{"formula": "monoclinic O₂Zr", "sg": "#14", "case": "(Si_Zr + Sr_Zr) complex, charge -1, spin 1/2, about C1 symmetry, nucleus: Zr with 7 O at 2.08 to 2.27 Å, 2.27 Å from the atom with the most spin", "xc": "PBEsol on HSE06 geometries", "remark": "this charge is never the stable one; the isotropic part lacks core polarization", "⁹¹Zr anisotropic hyperfine coupling constant b (A∥ = a + 2b) [MHz]": -0.21}